Computed values

Within transition-state theory on ωB97M-V//r²SCAN+rVV10, the reaction Ru(chd)(CO)3 → Ru(chd)(CO)2* + CO (Ru(chd)(CO)3 = tricarbonyl(1,3-cyclohexadiene)ruthenium) at a full inhibitor layer of acetic acid (bound by AcOH + OH* → C2H3O2* + H2O; 0.7 per nm²) on SiOCH, modeled as methylated amorphous SiO$_2$ with 2.8 Si-CH$_3$ and 1.4 OH per nm² (1.45 nm² cell, gas at 10 Pa) (remark: not checked against measurements; an unconfirmed saddle; one patch of a glass that a learned potential made; the slab may have a lower form; with estimated vibrations) is found to have an Arrhenius E$_a$ of the reaction from the adsorbed state at 250 °C of 1.37 eV, a log10 k$_{fwd}$ (k$_{fwd}$ in s⁻¹, adsorbed reactant) at 250 °C of 0.6, a log10 of the back-reaction rate constant in s⁻¹ at 250 °C of 9.9 and a log10 of the reaction probability per surface collision at 250 °C of -12.5.
The reaction [C4H7O2]* + Ru(tmm)(CO)3 → [C4H7O2]Ru(tmm)(CO)2* + CO (Ru(tmm)(CO)3 = tricarbonyl(trimethylenemethane)ruthenium) at a full inhibitor layer of butanoic acid (bound by nPrCOOH + NH2* → C4H7O2* + NH3; 4.3 per nm²) on amorphous Si$_3$N$_4$ with surface densities of 4.3 NH$_2$ and 4.3 NH per nm² (1.16 nm² cell, gas at 10 Pa) was studied in transition-state theory on optB88-vdW//r²SCAN+rVV10 (remark: not checked against measurements; its edge-sharing tetrahedra may be unusually reactive; one patch of a glass that a learned potential made; the slab has a lower form; with estimated vibrations), where its Arrhenius E$_a$ of the reaction from the adsorbed state at 250 °C equals 2.24 eV, its log10 k$_{fwd}$ (k$_{fwd}$ in s⁻¹, adsorbed reactant) at 250 °C equals -8.2, its log10 of the back-reaction rate constant in s⁻¹ at 250 °C equals 12.4 and its log10 of the reaction probability per surface collision at 250 °C equals -19.4.